Calculated properties

* amorphous InGaZnO4 (cooled at 270 K/ps), O atom (bonded to 1 In, 2 Ga and 1 Zn; 3.65 Å from the defect) at interstitial H (charge +1; as a hydroxyl; nearest metals Ga at 2.3 Å, Ga at 2.7 Å, Zn at 2.7 Å, In at 2.8 Å and Zn at 3.0 Å): HSE06 on r2SCAN geometries (remark: such values missed their lab check; a learned potential made the glass) quadrupole coupling C_Q of ¹⁷O 3.52 MHz